Simulation summary

diamond cubic Si, Pt_Si–Al_Si pair, most stable configuration of each charge state by hybrid DFT (HSE06) -> ΔE^f (q = 0, hydrostatic, ΔV/V0 = -1.5%) 30 meV, ΔE^f (q = 0, hydrostatic, ΔV/V0 = +1.5%) -30 meV, strain-induced change in formation energy of the defect in charge state 0, most favourable orientation, (001) biaxial strain of -2% -63 meV, strain-induced change in formation energy of the defect in charge state 0, most favourable orientation, (001) biaxial strain of +2% -146 meV, ΔE_form (-1% strain, uniaxial stress ∥ [110], q = 0, most stable orientation) -27 meV, ΔE_form (+1% strain, uniaxial stress ∥ [110], q = 0, most stable orientation) -85 meV
rupture of the Si–Cl bond of the post-halogen-etch silicon model cluster Si(SiH₃)₃–Cl by HF(aq), microsolvated by 3 extra waters, 1 mol/L etchant, associative route by LC-ωPBE-D3(BJ)/SMD//B3LYP-D4 (remark: this method missed its lab check; the change with temperature is unreliable; a lower path may exist) -> per-bond log10 TST rate (rate in s⁻¹) for 1 M etchant at T = 80 °C 7.4
zinc-blende SiC, point defect Mn_Si, total magnetic moment 2 μB for q = +1 and 3 μB for q = 0 by DD-r2SCAN -> donor level (1+/0) above Ev 1.31 eV, donor level (1+/0) below Ec 1.30 eV
α-cristobalite SiO2(101) with 4.9 single silanols per nm², reaction O-H* + ReF6 → O-ReF5* + HF (first ligand exchange), 1.63 nm² cell by r2SCAN+rVV10 -> Re-O bond length of the newly formed bond in the product 1.78 Å